Calculated properties

r²SCAN gives an O atom (bonded to 1 In and 2 Ga; 3.13 Å from the defect) at an O vacancy (charge 0; the missing O was bonded to 2 In and 1 Ga; nearest metals In at 1.0 Å, In at 2.2 Å, Ga at 2.9 Å, Ga at 3.4 Å and Zn at 3.7 Å) in amorphous InGaZnO4 (cooled at 270 K/ps) (remark: such values missed their lab check; a learned potential made the glass; the structure isn't a minimum in HSE06) a quadrupole coupling C_Q of ¹⁷O of 5.32 MHz and a field-gradient asymmetry η of 0.38.
optB88-vdW//r2SCAN+rVV10 gives the reaction Si-H* + BuSH → Si-SBu* + H2 (BuSH = butanethiol) on β-Si3N4(0001) surface terminated with 6.0 Si-H and 6.0 NH groups per nm² (lateral cell area: 1.50 nm²) (remark: not checked against measurements) a reaction energy (from the separated reactants to the adsorbed products) of -0.86 eV, a reaction energy (from the separated reactants to the separated products) of -0.77 eV and a desorption energy of the gaseous product of 0.09 eV.
ωB97X-D3(BJ) gives the transition state of the gas-phase protolysis Ru(EtCp)(dmpd) + HI → Ru(EtCp)I + Hdmpd (singlet path, step 2 of 2; Hdmpd: 2,4-dimethyl-1,3-pentadiene, dmpd: 2,4-dimethylpentadienyl) a H-C distance (bond that the reaction forms) of 1.12 Å and a H-C Mayer bond order (bond that the reaction forms) of 0.84.
r2SCAN + a wind-force scattering model gives the vacancy-mediated Pt self-diffusion jump in PtSi in Pnma, No. 62 (jump vector (-0.5, 0, 0.12) in fractional coordinates, jump length 2.87 Å) (remark: this method missed its lab check; the crystal distorts easily, so it may depend on the cell; its sign is often wrong in transition metals) an electron-wind coefficient K, the wind's effective charge times the resistivity (negative if pushed along the electron flow) (current along the jump) of -468 μΩ cm.